First-principles data

When a neutral Ti-on-Ta antisite (site 1 of 3) in Ti5Ta5W2 (space group C2/m) (36-atom cell, from the pure elements) is calculated with GGA-PBEsol, the formation enthalpy is 0.20 eV.
When Ni2SnSb (space group Pmmn) is calculated with SevenNet-0 (machine-learned potential), the Voigt–Reuss–Hill shear modulus is 29.66 GPa, the modulus of elasticity (Hill average) is 81.96 GPa, the VRH Poisson's ratio is 0.382, the polycrystalline longitudinal sound velocity is 4.263 km s⁻¹, the v<sub>t</sub> (polycrystal) is 1.864 km s⁻¹ and the elastic-constant Debye temperature T<sub>D</sub> is 241.8 K.
When Cu2Au6In (space group Immm) is calculated with SOGGA (remark: doubtful: the cell and its end members may not have kept one structure), the excess enthalpy over a mechanical mixture of I4/mmm Cu<sub>8</sub>In and I4/mmm Au<sub>8</sub>In is -18.65 meV per atom.
We ran BEEF-vdW on a P<sub>Si</sub> center (site 1 of 5) in Ge<sub>8</sub>Si<sub>5</sub>C<sub>3</sub> (space group #8) (1 out of 15) (remark: doubtful: it includes the strain energy of another functional's geometry) and found that its substitution energy is 0.28 eV.
We ran HSE on a Ge<sub>Mg</sub> center in layered hexagonal MgMoN<sub>2</sub> (1 out of 8) and found that its substitution energy is 4.90 eV.
We ran BEEF-vdW on Nb<sub>8</sub>Ru (space group #139) and found that its N(E) within ~0.4 eV of E<sub>F</sub> is 1.014 states/eV per atom.
When a neutral Hf<sub>Ti</sub> center in a sheet of Hf<sub>2</sub>TiSe<sub>6</sub> (36-atom supercell) is calculated with HSE, the ionisation energy is 5.97 eV.
We ran GGA-PBEsol on Pd<sub>3</sub>Ni<sub>2</sub> (010) (space group #15) (13.1 Å thick) and found that its work function φ is 4.69 eV.